GeIn2O7Si (No. 8), (001)-plane biaxial strain: -2% by MACE-MPA-0 (machine-learned potential) → volume 12.7 Å³/atom
Hf2ZrNbO8 (Pmm2), -1.2% biaxial strain in the (010) plane by MACE-MPA-0 (machine-learned potential) → volume 11.2 Å³/atom
BaO8TiV2 (No. 119), at 3 GPa by SevenNet-l3i5 (machine-learned potential) → volume 13.8 Å³/atom
HfO8TiZr2 (No. 6) by PET-MAD-S 1.6 (machine-learned potential) → volume 19.9 Å³/atom
Ge2PbSi (No. 25), uniaxially strained by +3% along [100] by rev-vdW-DF2 → volume 27.6 Å³/atom
BiAl3O6 (Cm) by MACE-MPA-0+D3(BJ) (machine-learned potential) → volume 11.5 Å³/atom
Co2Ge (No. 62) by MACE-MPA-0 (machine-learned potential) → volume 11.6 Å³/atom
Au3Cu4 (No. 44), (001)-plane biaxial strain: +2% by DFT (PBEsol) → volume 14.0 Å³/atom